Compound & Space group & Case & Method & Result & experiment \\
\hline
Ba2Si3O8 & P21/c & - & an estimate of Ce³⁺'s light (r2SCAN+U ΔSCF and a learned potential's force constants) & Ce(III) luminescence Stokes shift (est.) 0.19 eV; estimated FWHM of each of the two Ce³⁺ emission bands at room temperature 176 meV & - \\
NbSeF9 & R3, no. 146 & - & r2SCAN+rVV10 & crystal density 3.52 g/cm3; signed distance to the hull of all other phases (positive above) -13 meV/atom; cohesive energy 4.27 eV per atom & density 3.15 g/cm³ (single crystal, X-ray density, X-ray diffraction) \\
Lu8O11 & Cc, no. 9 & - & DFT-PBEsol & volume per atom 14.5 Å^3/atom & - \\
NaSrBi6 & Fm-3m, no. 225 & - & r2SCAN+rVV10 & modulus of rigidity 11 GPa; E 32 GPa & - \\
LaFeO3 perovskite & Pnma, no. 62 & (120) slab & r2SCAN+U & specific surface energy 1.32 J/m^2 & - \\
PbSc23Se24S24 & P1, no. 1 & - & DFT (r2SCAN) & net spin moment 0.00 Bohr magnetons per atom & - \\
MgRh2IrSnGe & Pnma, no. 62 & - & DFT (r2SCAN) & formation energy per atom -0.43 eV per atom & - \\
TeSO5 & P-1, no. 2 & - & r2SCAN+D4 & net spin moment 0.00 Bohr magnetons per atom & - \\
HgS5 & P-4b2, no. 117 & - & r2SCAN+rVV10 & theoretical smallest direct gap 1.23 eV & - \\
Li7AsO2 & Fd-3m & - & hybrid DFT (HSE06) & theoretical band gap E_g 3.13 eV & - \\
Ba3Cu2ScInO5Te2 & Cmce, no. 64 & (150) slab & DFT (r2SCAN) & specific surface energy 0.74 J/m^2 & - \\
Mg2CdTe3 & Cc, no. 9 & - & DD-RSH-CAM with spin-orbit coupling & theoretical band gap E_g 3.01 eV & - \\
CaMgTe2 & I41/amd & - & r2SCAN+rVV10 & crystal density 4.55 g/cm3; signed distance to the hull of all other phases (positive above) 47 meV/atom; cohesive energy 3.69 eV per atom & - \\
Zr2Si2SbTe & P2_1/m, no. 11 & - & DFT (r2SCAN) & modulus of rigidity 78 GPa; E 186 GPa & - \\
Ti3S4 & P6_3/m, no. 176 & - & DFT (r2SCAN) & modulus of rigidity 55 GPa; E 134 GPa & - \\
Ag2AuIn3O6 & C2/m & - & hybrid DFT (HSE06) & theoretical smallest direct gap 2.33 eV; theoretical E_g (with SOC) 1.27 eV & - \\
Zr2AlN MAX phase & - & He_i center & DFT (r2SCAN) & binding energy of an extra helium atom to the host lattice -1.67 eV; relaxation volume of one He interstitial 4.5 Å³; M_tot(host cell + one He atom) − M_tot(host cell) 0.00 μB & - \\
AgTi3Se6 & P-31m, no. 162 & (11-20) slab & DFT (r2SCAN) & work function Φ 5.39 eV & - \\
NaCu9 & P-3, no. 147 & - & r2SCAN+rVV10 & B_0 44 GPa & - \\
MnTiO4 & P4/m & - & r2SCAN+U, with faces that a learned potential relaxed and DFT didn't & energy of formation of a 5 nm nanocrystal based on surface slabs optimised with an ML potential instead of DFT -2.442 eV per atom & - \\
TaVO4 & I41md & - & DFT (r2SCAN) & theoretical band gap E_g 0.47 eV & - \\
Bi2O3 & Pa-3, no. 205 & ion: Cu, by: interstitial, directions: 1 & a learned potential (on structures that it relaxed and DFT didn't) & copper interstitial migration energy along the most favorable pathway (machine-learning potential) 0.76 eV & - \\
Nb4C2N & I4/mmm, no. 139 & - & DFT (r2SCAN) & volume per atom 12.4 Å^3/atom & - \\
Fe6Ni7Al14 & R-3 & neutral Fe vacancy, Fe-rich & DFT (r2SCAN) & ΔE_f 0.00 eV & - \\